Computed values

* SnTiSe2Te2 [P3m1]: rev-vdW-DF2 volume 27.8 Å³ per atom
* KNa2POS3 [Cm], at 1.5 GPa: DD-PBE0 computed smallest direct gap 5.425 eV